Computed values

PBEsol run on cubic CdPtLu4 (No. 216), neutral vacancy on the Cd sublattice, 24-atom cell, from the pure elements finished: energy of formation = 2.1 eV
r2SCAN run on triclinic TaTi5C5 (No. 2), neutral Ta self-interstitial, 33-atom cell, from the pure elements finished: energy of formation = 5.0 eV
HSE06 run on monoclinic Ga2In3Sb5 (No. 8), neutral vacancy on the Sb sublattice (next to 1 Ga and 3 In), 30-atom cell, from the pure elements (remark: doubtful: it includes the strain energy of another functional's geometry) finished: energy of formation = 2.8 eV
HSE06 run on cubic Nb4Ba3O12 (No. 229), neutral vacancy on the Ba sublattice, 38-atom cell, from the pure elements (remark: doubtful: it includes the strain energy of another functional's geometry) finished: energy of formation = 3.8 eV
r2SCAN+rVV10 run on triclinic Ga2RaSiSe6 (No. 1), neutral Se self-interstitial, 30-atom cell, from the pure elements (remark: doubtful: it includes the strain energy of another functional's geometry) finished: energy of formation = 1.5 eV
HSE06 run on cubic Co4IrNb (No. 216), neutral vacancy on the Nb sublattice, 24-atom cell, from the pure elements (remark: doubtful: it includes the strain energy of another functional's geometry) finished: energy of formation = 1.9 eV
HSE06 run on monoclinic Sc5Te8 (No. 12), neutral vacancy on the Te sublattice (site 2 of 3), 26-atom cell, Sc-rich (remark: doubtful: it includes the strain energy of another functional's geometry) finished: energy of formation = -1.5 eV
r2SCAN run on tetragonal Bi3Pd12Pt (No. 123), neutral vacancy on the Pd sublattice (site 3 of 5), 32-atom cell, from the pure elements finished: energy of formation = 0.6 eV
WC run on Ge3PO4F3 (P1), neutral O vacancy (site 2 of 4), 33-atom cell, from the pure elements (remark: doubtful: it includes the strain energy of another functional's geometry) finished: energy of formation = 3.8 eV
r2SCAN+rVV10 run on tetragonal Fe2Ge3 (No. 116), neutral vacancy on the Fe sublattice (site 2 of 3), 40-atom cell, Ge-rich (remark: doubtful: it includes the strain energy of another functional's geometry) finished: energy of formation = 1.6 eV
HSE06 run on tetragonal Al5W2 (No. 127), neutral vacancy on the W sublattice, 42-atom cell, W-rich (remark: doubtful: it includes the strain energy of another functional's geometry) finished: energy of formation = 1.2 eV
PBEsol run on cubic ZrCs2Cl6 (No. 225), neutral Zr self-interstitial, 36-atom cell, from the pure elements finished: energy of formation = 2.2 eV
MACE-MPA-0 (machine-learned potential) run on rhombohedral Ga2Zn2Pt2Sc (No. 166), neutral antisite Sc on the Ga sublattice, 28-atom cell, from the pure elements finished: energy of formation = -1.0 eV
HSE06 run on La2AuAl7 (P4mm), neutral Au vacancy, 40-atom cell, from the pure elements (remark: doubtful: it includes the strain energy of another functional's geometry) finished: energy of formation = 2.3 eV
PBEsol run on tetragonal Ti2SiAs3 (No. 115), neutral vacancy on the Si sublattice, 24-atom cell, from the pure elements finished: energy of formation = 0.1 eV
mBEEF run on monoclinic Ag4Au3Mg2 (No. 12), neutral Mg self-interstitial, 36-atom cell, from the pure elements (remark: doubtful: it includes the strain energy of another functional's geometry) finished: energy of formation = 1.3 eV
PET-OMat-S+D3(BJ) (machine-learned potential) run on monoclinic Si4CGe3 (No. 5), neutral C self-interstitial, 64-atom cell, from the pure elements finished: energy of formation = 2.8 eV
PET-OMat-S (machine-learned potential) run on tetragonal Sn3AgRh4Sr2 (No. 115), neutral antisite Sn on the Rh sublattice (site 1 of 3), 30-atom cell, from the pure elements finished: energy of formation = 1.4 eV
PBEsol run on tetragonal Ge9Si (No. 82), neutral antisite Ge on the Si sublattice, 40-atom cell, Si-rich finished: energy of formation = 0.0 eV
r2SCAN run on tetragonal NbKRb2O4 (No. 121), neutral antisite K on the Rb sublattice, 40-atom cell, from the pure elements finished: energy of formation = -0.1 eV
rSCAN run on B4P3As (P3m1), neutral P-on-B antisite (site 1 of 4), 32-atom cell, from the pure elements (remark: doubtful: it includes the strain energy of another functional's geometry) finished: energy of formation = 3.5 eV
r2SCAN+SOC run on TiTaC (R3m), neutral C vacancy (site 1 of 2), 24-atom cell, from the pure elements (remark: doubtful: it includes the strain energy of another functional's geometry) finished: energy of formation = 2.8 eV
PBEsol run on monoclinic Sn2Ge5C (No. 6), neutral C self-interstitial, 32-atom cell, from the pure elements finished: energy of formation = 1.8 eV
LAK run on hexagonal RuBe2 (No. 194), neutral vacancy on the Be sublattice (site 2 of 2), 36-atom cell, Be-rich (remark: doubtful: it includes the strain energy of another functional's geometry) finished: energy of formation = 1.9 eV
LDA run on orthorhombic Zn3CdSTe3 (No. 25), neutral antisite S on the Te sublattice (next to 1 Cd and 3 Zn), 32-atom cell, from the pure elements (remark: doubtful: it includes the strain energy of another functional's geometry) finished: energy of formation = -0.8 eV
r2SCAN run on NiCu2Al2 (R3m), neutral Al-on-Cu antisite (next to 3 Al, 6 Cu and 3 Ni), 35-atom cell, from the pure elements finished: energy of formation = -0.8 eV
r2SCAN+rVV10 run on tetragonal Al6AgCa (No. 123), neutral vacancy on the Al sublattice (4-fold site), 32-atom cell, from the pure elements (remark: doubtful: it includes the strain energy of another functional's geometry) finished: energy of formation = 1.2 eV
r2SCAN+D3(BJ) run on monoclinic ZrY2O5 (No. 15), neutral vacancy on the O sublattice (site 2 of 3), 32-atom cell, from the pure elements finished: energy of formation = 7.1 eV
HSE06 run on YTaAl (P4/nmm), neutral Y vacancy, 24-atom cell, from the pure elements (remark: doubtful: it includes the strain energy of another functional's geometry) finished: energy of formation = 3.8 eV
r2SCAN+SOC run on cubic SnAl4Y (No. 216), neutral antisite Y on the Sn sublattice, 48-atom cell, from the pure elements finished: energy of formation = -2.6 eV
HSE06 run on CoAuF6, neutral vacancy on the F sublattice (site 2 of 3) in a sheet, 32-atom cell, from the pure elements (remark: doubtful: it includes the strain energy of another functional's geometry) finished: energy of formation = 2.2 eV
LDA run on tetragonal Ga6HfSc (No. 123), neutral antisite Sc on the Ga sublattice (next to 8 Ga and 4 Hf), 32-atom cell, from the pure elements (remark: doubtful: it includes the strain energy of another functional's geometry) finished: energy of formation = -0.4 eV